Calculated properties

HfRhPtZn in F$\bar{4}$3m
functional: DFT (r2SCAN)
plasma frequency ω$_{p}$: 5.63 eV
rms electron group velocity at E$_{F}$: 5.35 ×10⁵ m/s
ρλ: 9.16 ×10⁻¹⁶ Ω m²